Calculated properties

| crystal | space group | method | result |
|---|---|---|---|
| full-Heusler Ba2AuSb | - | r2SCAN meta-GGA | mean atomic volume 35.3 Å^3/atom |
| BaSrIr2 | Pmc21 | PET-OMat-S (machine-learned potential) | shear sound speed (polycrystalline) 1.510 km/s; Debye temperature derived from elastic moduli 162.3 K |